- vacant O site near the interface of orthorhombic-phase Hf₀.₅Zr₀.₅O₂(100) on amorphous SiO₂, 0.6 Å into the amorphous SiO2 from interface 1, at a site bonded to 1 Hf + 1 Si, Fermi level at the VBM of orthorhombic Hf0.5Zr0.5O2, against O2 molecules: HISS (remark: one site in one model; not checked against measurements) formation energy, charge state +1 1.97 eV, formation energy, charge state 0 5.48 eV
- m-Hf₀.₅Zr₀.₅O₂ (1̄01) slab in vacuum (P21/c, 12 cation layers), Hf and Zr alternating from plane to plane, clean and uncapped: r2SCAN+rVV10 (remark: not checked against measurements) surface stress component parallel to the 5.21 Å lattice vector (positive = tensile) -2.37 N/m, surface stress component perpendicular to the 5.21 Å axis (positive in tension) 4.92 N/m, absolute off-diagonal component of the surface stress tensor, with one axis along the 5.21 Å cell edge 0.02 N/m
- fourth transition state in the aqueous cleavage of the Si-N bond of Si(NH2)3-NHSiF3 (a cluster model of silicon nitride) by water (helped by H3PO4), 3 further explicit waters, etchant at 1 mol/L, associative path; at this point: H transfer: ωB97M-V/SMD//B3LYP-D4 Si–N(leaving group) Wiberg bond index 0.47, IAO partial charge of the central Si 1.74 e, intrinsic atomic orbital (IAO) charge of the departing nitrogen -1.06 e
- an extra Ca atom in hydrogenated amorphous silicon carbonitride (SiCN:H) with 39% H, charge +1, Fermi level at mid-gap, mean over cells' lowest sites: DD-PBE0 on r2SCAN geometries (remark: not checked against measurements; the glass is a bond-switching model; charge or spin leaves the guest in some cells; the glass settled further in some cells) solution energy relative to a free Ca atom -1.59 eV